DFT results

According to GAM, orthorhombic In3GaAs2Sb2 in Amm2 has a mean atomic volume of 33.1 A^3/atom.

At the SG4 level, tetragonal Ba3SiO in I4/mcm shows a mean atomic volume of 29.4 A^3/atom.